Calculated properties

adlayer of Cp on Ni/Si-terminated NiSi(010) (axes b < a < c), surface cell area 1.16 nm² by RPBE//rev-vdW-DF2 (remark: not checked against measurements; a forced packing, past saturation) -> integral formation energy per adsorbate at 4.3 nm⁻², CH4(g)/H2(g) references 7.18 eV
overlayer of CH3O on Si-terminated C54-phase TiSi2(111), surface cell area 1.36 nm² by r2SCAN+rVV10//rev-vdW-DF2 (remark: not checked against measurements; the surface itself rearranges; lies above a mixture of thinner and denser layers in rev-vdW-DF2) -> Ē_f per adsorbate (θ = 4.4 nm⁻², zero of energy: CH4(g), H2O(g), H2(g)) 0.09 eV
adlayer of MoCp on Si-terminated hexagonal MoSi2(10-11), surface cell area 1.78 nm² by RPBE//rev-vdW-DF2 (remark: not checked against measurements) -> mean energy of formation per adsorbate from Mo(s), CH4(g) and H2(g) at 0.6 per nm² 5.42 eV, mean energy of formation per adsorbate from Mo(s), CH4(g) and H2(g) at 1.1 per nm² 5.50 eV, mean energy of formation per adsorbate from Mo(s), CH4(g) and H2(g) at 1.7 per nm² 5.60 eV
NH2 adsorbed on Ir(211), surface cell area 1.09 nm² by r2SCAN+rVV10//rev-vdW-DF2 (remark: at best metastable in rev-vdW-DF2) -> integral formation energy per adsorbate at 14.6 nm⁻², NH3(g)/H2(g) references -0.06 eV
NH2 adsorbed on Ni(111), surface cell area 0.85 nm² by RPBE//rev-vdW-DF2 (remark: not checked against measurements; at best metastable in rev-vdW-DF2) -> integral formation energy per adsorbate at 14.2 nm⁻², NH3(g)/H2(g) references 0.99 eV
N,N'-dimethylacetamidinate adlayer on the (10-15) surface of ruthenium, 1.35 nm² cell, Me-amd: N,N'-dimethylacetamidinate by rev-vdW-DF2 (remark: not checked against measurements) -> Ē_f per adsorbate (θ = 0.7 nm⁻², zero of energy: CH4(g), NH3(g), H2(g)) 1.92 eV, Ē_f per adsorbate (θ = 1.5 nm⁻², zero of energy: CH4(g), NH3(g), H2(g)) 2.13 eV, Ē_f per adsorbate (θ = 2.2 nm⁻², zero of energy: CH4(g), NH3(g), H2(g)) 2.31 eV, Ē_f per adsorbate (θ = 3.0 nm⁻², zero of energy: CH4(g), NH3(g), H2(g)) 2.40 eV, Ē_f per adsorbate (θ = 3.7 nm⁻², zero of energy: CH4(g), NH3(g), H2(g)) 2.72 eV
SiCl adsorbed on Cu(111), surface cell area 0.9 nm² by r2SCAN+rVV10//rev-vdW-DF2 (remark: lies above a mixture of thinner and denser layers in rev-vdW-DF2) -> Ē_f per adsorbate (θ = 2.2 nm⁻², zero of energy: SiH4(g), HCl(g), H2(g)) -1.28 eV
an adlayer of atomic Ta on Si-terminated TaSi2(10-12), 1.53 nm² cell by rev-vdW-DF2 (remark: not checked against measurements; the surface itself rearranges; lies above a mixture of thinner and denser layers in rev-vdW-DF2; may be far too high, as forms that rebuild the surface were set aside) -> integral formation energy per adsorbate at 5.9 nm⁻², Ta(s) reference 0.40 eV, integral formation energy per adsorbate at 9.8 nm⁻², Ta(s) reference 0.59 eV, integral formation energy per adsorbate at 15.7 nm⁻², Ta(s) reference 0.38 eV
adlayer of atomic Si on Si-terminated IrSi(011) (axes b < a < c), surface cell area 1.57 nm² by rev-vdW-DF2 (remark: not checked against measurements; lies above a mixture of thinner and denser layers in rev-vdW-DF2) -> integral formation energy per adsorbate at 5.1 nm⁻², SiH4(g)/H2(g) references -0.56 eV
an adlayer of Al(CH3) on Al/Ni-terminated NiAl(110), 0.94 nm² cell by optB88-vdW//rev-vdW-DF2 (remark: not checked against measurements; the surface itself rearranges) -> mean energy of formation per adsorbate from Al(s), CH4(g) and H2(g) at 10.7 per nm² 0.14 eV
overlayer of NH2 on Si-terminated TiSi(210) (b < c < a setting), surface cell area 0.97 nm² by r2SCAN+rVV10//rev-vdW-DF2 (remark: not checked against measurements) -> integral formation energy per adsorbate at 1.0 nm⁻², NH3(g)/H2(g) references -0.74 eV, integral formation energy per adsorbate at 4.1 nm⁻², NH3(g)/H2(g) references -0.63 eV, integral formation energy per adsorbate at 6.2 nm⁻², NH3(g)/H2(g) references -0.50 eV, integral formation energy per adsorbate at 8.2 nm⁻², NH3(g)/H2(g) references -0.46 eV, integral formation energy per adsorbate at 12.3 nm⁻², NH3(g)/H2(g) references -0.25 eV, integral formation energy per adsorbate at 13.3 nm⁻², NH3(g)/H2(g) references -0.19 eV
CH3C adsorbed on Co(0001), surface cell area 0.85 nm² by RPBE//rev-vdW-DF2 (remark: not checked against measurements) -> integral formation energy per adsorbate at 9.4 nm⁻², CH4(g)/H2(g) references 2.50 eV, integral formation energy per adsorbate at 10.6 nm⁻², CH4(g)/H2(g) references 2.78 eV